Calculated properties

As1 Au1 S4 (P-1), neutral gold antisite on the sulfur site (Au_{S}) (site 3 of 4), 36-atom supercell, referenced to the pure elements
functional: rVV10
defect formation energy: 1.07 eV

Mo3 S4 Te4 V1 (Imm2), neutral vacancy on the tellurium sublattice (v_{Te}) (next to 1 Mo and 2 V), 24-atom supercell, referenced to the pure elements
functional: rVV10
defect formation energy: 1.93 eV

Cu1 Ga3 La2 Zn4 (P-4m2), neutral vacancy on the gallium sublattice (V_{Ga}) (4-fold site), 30-atom supercell, referenced to the pure elements
functional: DFT (r2SCAN)
defect formation energy: 1.77 eV

Mo1 Ta7 (P2/m), neutral molybdenum antisite on the tantalum site (Mo_{Ta}) (site 2 of 4), Ta-rich case, periodic cell with 32 atoms
functional: rev-vdW-DF2
remark: doubtful: it includes the strain energy of another functional's geometry
defect formation energy: -0.04 eV